First-principles data

Task: estimate the r²SCAN+D4 result for Cd(OH)2·H2O (Cm).
Answer: magnetic moment per atom 0.00 μ_B/atom